r²SCAN run on Nb1 Re1 Ta2 (#225) finished: density = 15.79 g/cm³, energy above competing phases = 26 meV/atom, cohesive energy = 7.68 eV/atom, states at Fermi level = 0.76 per eV per atom
r²SCAN run on Be1 La3 Si3 (#44) finished: density = 5.13 g/cm³, energy above competing phases = 18 meV/atom, cohesive energy = 4.94 eV/atom, states at Fermi level = 0.42 per eV per atom